Relaxed structures from a DFT study of the reaction SnCl2(g) + H* → SnHCl2* (insertion in a surface bond) at a surface Ge atom on H-covered Ge(111)

They can include metastable forms and reference structures, such as a clean host or a free molecule. Learned potentials proposed many of the starting structures, and made any amorphous part.

A slab (Cl2Ge72H18Sn), relaxed in r2SCAN+rVV10 with the first 27 atoms held:
93
Lattice="12.0007 0 0 -6.0004 10.3929 0 0 0 27.5" pbc="T T F"
H 0 0 6
H 4 0 6
H 8.001 0 6
H -2 3.464 6
H 2 3.464 6
H 6 3.464 6
H -4 6.929 6
H 0 6.929 6
H 4 6.929 6
Ge 0 0 7.54
Ge 4 0 7.54
Ge 8.001 0 7.54
Ge -2 3.464 7.54
Ge 2 3.464 7.54
Ge 6 3.464 7.54
Ge -4 6.929 7.54
Ge 0 6.929 7.54
Ge 4 6.929 7.54
Ge 0 2.309 8.357
Ge 4 2.309 8.357
Ge 8.001 2.309 8.357
Ge -2 5.774 8.357
Ge 2 5.774 8.357
Ge 6 5.774 8.357
Ge -4 9.238 8.357
Ge 0 9.238 8.357
Ge 4 9.238 8.357
Ge 0.001 2.308 10.794
Ge 4.005 2.31 10.796
Ge 8.003 2.308 10.794
Ge -1.999 5.771 10.794
Ge 2.003 5.773 10.796
Ge 6.003 5.772 10.795
Ge -4.002 9.235 10.793
Ge 0.005 9.237 10.796
Ge 4.002 9.237 10.795
Ge 2.004 1.151 11.603
Ge 6.006 1.153 11.615
Ge 10.003 1.152 11.614
Ge 0.003 4.617 11.61
Ge 4.006 4.62 11.617
Ge 8.003 4.616 11.613
Ge -1.998 8.082 11.603
Ge 2.007 8.081 11.617
Ge 6 8.079 11.616
Ge 2.007 1.144 14.044
Ge -2.001 8.085 14.044
Ge 10.005 1.15 14.061
Ge 6.01 1.153 14.063
Ge 0.003 4.614 14.056
Ge 4.011 4.619 14.067
Ge 8.004 4.615 14.06
Ge 2.011 8.082 14.067
Ge 6.002 8.077 14.065
Ge -1.994 3.459 14.877
Ge 2.009 3.452 14.855
Ge 6.009 3.46 14.891
Ge -3.991 6.925 14.871
Ge 0.001 6.929 14.855
Ge 4.005 6.923 14.908
Ge -5.992 10.39 14.871
Ge -1.992 10.389 14.869
Ge 2.008 10.389 14.891
Ge 2.013 3.424 17.293
Ge -1.995 3.457 17.318
Ge 6.011 3.462 17.335
Ge -3.994 6.929 17.308
Ge -0.021 6.946 17.294
Ge -5.989 10.384 17.309
Ge -1.99 10.39 17.306
Ge 2.013 10.387 17.335
Ge 4.036 6.937 17.369
Ge 1.989 5.757 17.986
Ge 0.007 2.299 18.093
Ge 4.016 2.297 18.111
Ge 8.011 2.303 18.116
Ge -1.997 5.768 18.093
Ge 6.034 5.764 18.133
Ge -3.985 9.236 18.095
Ge 0.006 9.242 18.111
Ge 4.019 9.252 18.132
H 0.029 2.308 19.636
H 3.99 2.281 19.647
H 1.847 5.67 19.57
H -1.976 5.779 19.635
H -3.983 9.233 19.636
H -0.02 9.224 19.647
H 8.023 2.307 19.656
H 6.086 5.783 19.665
H 4.063 9.282 19.665
Cl 4.06 4.862 21.577
Cl 2.239 7.997 21.57
Sn 1.788 5.639 21.672

A slab (Cl2Ge72H18Sn), relaxed in r2SCAN+rVV10 with the first 27 atoms held:
93
Lattice="12.0007 0 0 -6.0004 10.3929 0 0 0 27.5" pbc="T T F"
H 0 0 6
H 4 0 6
H 8.001 0 6
H -2 3.464 6
H 2 3.464 6
H 6 3.464 6
H -4 6.929 6
H 0 6.929 6
H 4 6.929 6
Ge 0 0 7.54
Ge 4 0 7.54
Ge 8.001 0 7.54
Ge -2 3.464 7.54
Ge 2 3.464 7.54
Ge 6 3.464 7.54
Ge -4 6.929 7.54
Ge 0 6.929 7.54
Ge 4 6.929 7.54
Ge 0 2.309 8.357
Ge 4 2.309 8.357
Ge 8.001 2.309 8.357
Ge -2 5.774 8.357
Ge 2 5.774 8.357
Ge 6 5.774 8.357
Ge -4 9.238 8.357
Ge 0 9.238 8.357
Ge 4 9.238 8.357
Ge 0.002 2.308 10.794
Ge 4.002 2.31 10.796
Ge 8.003 2.308 10.795
Ge -1.997 5.772 10.795
Ge 2.003 5.772 10.795
Ge 6.001 5.772 10.796
Ge -4.003 9.239 10.794
Ge 0.003 9.237 10.795
Ge 4.003 9.237 10.794
Ge 2.003 1.156 11.615
Ge 6.004 1.152 11.611
Ge 10.004 1.153 11.612
Ge 0.006 4.614 11.613
Ge 4.001 4.618 11.62
Ge 8.004 4.617 11.61
Ge -2.001 8.084 11.602
Ge 2.007 8.081 11.612
Ge 6.002 8.08 11.614
Ge -2.006 8.087 14.043
Ge 2.004 1.153 14.064
Ge 6.006 1.151 14.056
Ge 10.007 1.151 14.058
Ge 0.008 4.61 14.06
Ge 4.004 4.616 14.071
Ge 8.006 4.617 14.055
Ge 2.012 8.081 14.059
Ge 6.005 8.081 14.062
Ge -0.002 6.93 14.84
Ge -1.994 3.46 14.875
Ge 2.007 3.459 14.9
Ge 6.01 3.459 14.873
Ge -3.993 6.924 14.875
Ge 4.009 6.925 14.896
Ge -5.994 10.388 14.881
Ge -1.993 10.389 14.875
Ge 2.007 10.39 14.875
Ge -1.991 3.455 17.315
Ge 6.012 3.458 17.31
Ge -3.995 6.926 17.316
Ge -0.023 6.941 17.272
Ge -5.991 10.387 17.322
Ge -1.995 10.39 17.316
Ge 2.014 10.391 17.315
Ge 2.011 3.424 17.358
Ge 4.039 6.938 17.35
Ge 1.991 5.779 17.99
Ge -0.006 2.294 18.126
Ge 4.035 2.295 18.124
Ge 8.01 2.305 18.101
Ge -1.993 5.766 18.091
Ge 6.028 5.753 18.122
Ge -3.99 9.233 18.107
Ge 0.012 9.236 18.087
Ge 4.01 9.248 18.123
H 8.012 2.304 19.642
H -1.957 5.779 19.634
H 1.866 5.862 19.578
H -3.985 9.228 19.647
H 0.018 9.199 19.63
H -0.03 2.282 19.662
H 4.067 2.279 19.658
H 6.062 5.742 19.657
H 4.008 9.261 19.66
Cl 2.154 3.485 21.556
Sn 1.754 5.851 21.68
Cl 4.046 6.573 21.652

A slab (Cl2Ge72H18Sn), relaxed in r2SCAN+rVV10 with the first 27 atoms held:
93
Lattice="12.0007 0 0 -6.0004 10.3929 0 0 0 27.5" pbc="T T F"
H 0 0 6
H 4 0 6
H 8.001 0 6
H -2 3.464 6
H 2 3.464 6
H 6 3.464 6
H -4 6.929 6
H 0 6.929 6
H 4 6.929 6
Ge 0 0 7.54
Ge 4 0 7.54
Ge 8.001 0 7.54
Ge -2 3.464 7.54
Ge 2 3.464 7.54
Ge 6 3.464 7.54
Ge -4 6.929 7.54
Ge 0 6.929 7.54
Ge 4 6.929 7.54
Ge 0 2.309 8.357
Ge 4 2.309 8.357
Ge 8.001 2.309 8.357
Ge -2 5.774 8.357
Ge 2 5.774 8.357
Ge 6 5.774 8.357
Ge -4 9.238 8.357
Ge 0 9.238 8.357
Ge 4 9.238 8.357
Ge 0.002 2.307 10.793
Ge 4.005 2.309 10.794
Ge 8.003 2.308 10.794
Ge -1.998 5.772 10.794
Ge 2.003 5.773 10.795
Ge 6.003 5.772 10.794
Ge -3.999 9.237 10.793
Ge 0.003 9.237 10.795
Ge 4.003 9.237 10.794
Ge 2.006 1.153 11.609
Ge 6.005 1.152 11.613
Ge 10.004 1.152 11.613
Ge 0.004 4.614 11.608
Ge 4.005 4.618 11.613
Ge 8.004 4.617 11.613
Ge -1.998 8.082 11.608
Ge 2.006 8.082 11.613
Ge 6.004 8.08 11.613
Ge 2.008 1.153 14.053
Ge 6.009 1.151 14.06
Ge 10.005 1.15 14.059
Ge 0.005 4.61 14.053
Ge 4.009 4.617 14.06
Ge 8.006 4.615 14.059
Ge -1.999 8.081 14.052
Ge 2.01 8.082 14.06
Ge 6.006 8.079 14.059
Ge -1.993 3.459 14.877
Ge 2.009 3.461 14.874
Ge 6.009 3.459 14.879
Ge -3.994 6.923 14.877
Ge 0.005 6.922 14.853
Ge 4.009 6.924 14.885
Ge -5.989 10.39 14.869
Ge -1.991 10.389 14.873
Ge 2.008 10.389 14.886
Ge 2.009 3.448 17.317
Ge -1.995 3.454 17.319
Ge 6.014 3.46 17.32
Ge -3.996 6.922 17.319
Ge -0.001 6.918 17.287
Ge 4.02 6.929 17.33
Ge -5.986 10.391 17.307
Ge -2 10.392 17.316
Ge 2.019 10.391 17.332
Ge 0.008 2.301 18.102
Ge 4.016 2.306 18.106
Ge 8.009 2.306 18.117
Ge -1.991 5.766 18.093
Ge 2.004 5.77 18.067
Ge 6.013 5.763 18.117
Ge -3.993 9.23 18.102
Ge 0.008 9.225 18.069
Ge 4.025 9.239 18.103
H 0.014 2.295 19.644
H 4.012 2.301 19.647
H -1.969 5.776 19.635
H 1.962 5.78 19.617
H -3.992 9.234 19.643
H -0.005 9.181 19.618
H 4.054 9.251 19.638
H 8.014 2.315 19.656
H 6.026 5.759 19.655
Sn 1.598 7.815 21.615
Cl 3.863 7.07 21.749
Cl 2.066 10.154 21.741
